DFT results

Ti(cyclo[CCHCHCHCH]) adsorbed on Si-terminated C54-TiSi2(111) precovered with 2.2 Ti(Cp) per nm² (periodic surface cell of 1.82 square nanometres) was studied in rev-vdW-DF2, where its shortest Ti-Si distance (adsorbate Ti, surface Si) equals 2.62 Å, its shortest adsorbate-surface Ti-Ti bond length equals 2.69 Å, its shortest C-Si distance (adsorbate C, surface Si) equals 1.89 Å, its longest Ti–C bond in the adsorbed species equals 2.42 Å and its length of the longest C-C bond within the adsorbed species equals 1.44 Å.
Within rev-vdW-DF2, Ti(CH2)(CH3)Cp2 adsorbed on Si-terminated TiSi(210) (axes b < c < a) is found to have a shortest Ti-Si distance (adsorbate Ti, surface Si) of 2.88 Å, a shortest C-Si distance (adsorbate C, surface Si) of 1.89 Å, a shortest C-Ti distance (adsorbate C, surface Ti) of 2.42 Å, a shortest H-Ti distance (adsorbate H, surface Ti) of 2.04 Å, a longest Ti–C bond in the adsorbed species of 2.45 Å and a length of the longest C-C bond within the adsorbed species of 1.43 Å.